Computed values

isolated slab with 8 metal-atom layers built from bulk ferroelectric Pca21 Hf0.5Zr0.5O2 in the (101) orientation, polar direction c, Hf/Zr/Hf/Zr plane sequence, each surface loses 1 O per 37 Å² cell and gains 2 F per O lost by PBEsol on r2SCAN+rVV10 geometries (remark: not checked against measurements; includes the effect of the field from its faces' net charge; the bare film is only metastable; it may have no barrier to the lower form; only metastable) -> ΔE_rxn per O exchanged for 2 F (clean-slab reference, HF consumed, H2O formed, negative if favored) -3.031 eV